First-principles data

substitutional As on Ge site 2 of plane 1, with 2 Ge and 2 Si nearest neighbors, in sample 7 of an amorphous Ti0.50(Si,Ge)0.50 contact to Si0.5Ge0.5
functional: HSE06 with spin–orbit coupling (our DFT code)
bulk-to-site segregation energy: -0.697 eV
change in electron barrier height (ΔΦB,n): -0.478 eV

Ru (10-15) grain boundary with interstitial C at sites 1 and 3 and substitutional C at the tight site
functional: PET-MAD (a learned potential)
ΔE_seg per defect: -1.11 eV
grain-boundary energy γGB: 0.0702 J/m²
volume expansion per unit boundary area: 0.545 Å

H hopping along Si¹⁺-Si¹⁺-S(for O) at a Si(110)/SiO2 interface, model H (entry 26: Si-Si 2.37 Å, Si-O-Si 134°) at +3.0% strain
functional: PET-MAD (a learned potential)
E_final − E_initial for the jump: -0.109 eV
migration energy barrier: 0.919 eV

C hop at Si(110)/SiO2 (interface model A, path Si¹⁺-O-Si⁴⁺, across #8, Si-O-Si = 135°, strain ε = -0.1%)
functional: PET-MAD (a learned potential)
E_f (relative to the atom in c-Si): 2.53 eV
migration energy barrier: 2.11 eV

Ga for Si in plane 1 (site 3, with 2 Ti and 4 Si as neighbours) at a contact of amorphous Ti0.33Si0.67 on Si, sample 2
functional: r2SCAN (VASP, relaxed, force limit: 0.01)
bulk-to-site segregation energy: -1.10 eV
change in electron barrier height (ΔΦB,n): 0.0567 eV
dopant-induced volume change: -2.38 Å3

carbon jump from O-site NH via Si⁴⁺ to O, around site 2 (Si-O-Si bond angles 118° and 139°) in model A of the Si(001)/SiO2 interface
functional: PET-MAD (a learned potential)
E_final − E_initial for the jump: 1.42 eV
migration energy barrier: 2.00 eV

P for Si in plane 3 (site 4, with 4 Si as neighbours) at a contact of amorphous Ti0.50Si0.50 on Si, sample 14
functional: a tunnelling model on r2SCAN (our DFT code, unrelaxed)
log10 of the specific contact resistivity in Ω·cm²: -9.41

oxygen on a monolayer of V on Re(0001)
functional: HSE06 (VASP)
Ead of O at 1/4 ML coverage: -6.62 eV

Σ5 twist (100) grain boundary in Cu with S in hole 1 and O in hole 2 and S for its tight atom
functional: PET-MAD (a learned potential)
ΔE_seg per defect: -0.373 eV
grain-boundary energy γGB: 0.26 J/m²
volume expansion per unit boundary area: 1.25 Å

sample 2 of Si0.5Ge0.5 contacted by amorphous Ti0.50(Si,Ge)0.50 with the Si atom at site 1 of plane 5 (adjacent to 2 Ge and 2 Si) replaced by P
functional: r2SCAN (our DFT code, unrelaxed)
bulk-to-site segregation energy: -0.155 eV
change in electron barrier height (ΔΦB,n): -0.602 eV

the insertion of AlF into H3Ge-OSiH3
functional: OrbMol (a learned potential, on PBE0 structures)
binding energy (BE) of the intermediate complex: 30.66 kJ/mol
energy barrier of the insertion reaction: 15.98 kJ/mol
energy of reaction: -187.38 kJ/mol

reaction of HF with the H2Si unit of an H-terminated Si4O4 ring
functional: B3LYP-D4 (Psi4)
reaction barrier height ΔE‡: 0.794 eV
reaction energy ΔE: -0.387 eV